Compound & System & Method & Remark & Sr magnetic moment (Hirshfeld) [Bohr magnetons] & Total spin moment M_tot [Bohr magnetons] \\
\hline
lone strontium atom on a free-standing one-layer 1T-HfS₂ membrane with one missing S atom in the top face & in its adsorbed configuration, reached from the upper face & r²SCAN+rVV10 & the spin state depends on the k-mesh & 0.01 & 2 \\